With PBEsol, we obtain for Zn4CdS4Se (R3m) a hole conductivity effective mass (directional harmonic mean) of 0.397 mₑ, an arithmetic mean of the Voigt and Reuss shear moduli of 28.17 GPa, an E_Hill of 74.58 GPa, a single-crystal elastic constant C11 of 108.4 GPa and a single-crystal elastic constant C12 of 52.74 GPa.